{"formula": "BaSrZrPdO6", "sg": "No. 216", "xc": "mBEEF", "remark": "doubtful", "electron effective mass [m_e]": 0.38}
{"formula": "LaYO2BrI", "sg": "No. 44", "xc": "rVV10", "electron effective mass [m_e]": 0.69}
{"formula": "SrBi2ZrO6", "sg": "No. 146", "xc": "r2SCAN", "electron effective mass [m_e]": 1.05}
{"formula": "K5PS", "sg": "No. 123", "xc": "PBEsol+D3(BJ)", "electron effective mass [m_e]": 0.23}
{"formula": "GeSSe", "sg": "No. 24", "xc": "PBEsol", "electron effective mass [m_e]": 0.50}
{"formula": "RaMgPH", "sg": "No. 156", "xc": "r2SCAN+SOC", "electron effective mass [m_e]": 0.38}
{"formula": "KLi2As", "sg": "No. 160", "xc": "PBEsol", "remark": "doubtful: the gap is so narrow that the bands may be inverted", "electron effective mass [m_e]": 0.14}
{"formula": "CsSbSTe", "sg": "No. 160", "xc": "r2SCAN", "electron effective mass [m_e]": 0.19}
{"formula": "LiCuGa2Se4", "sg": "No. 82", "xc": "PBEsol", "electron effective mass [m_e]": 0.12}
{"formula": "BaSr3CaO5", "sg": "No. 8", "xc": "HSEsol+SOC", "remark": "doubtful", "electron effective mass [m_e]": 0.52}
{"formula": "BaPbHf2O6", "sg": "No. 44", "xc": "SG4", "electron effective mass [m_e]": 0.40}
{"formula": "Ra2ScBiO6", "sg": "No. 225", "xc": "PBEsol", "remark": "doubtful", "electron effective mass [m_e]": 0.35}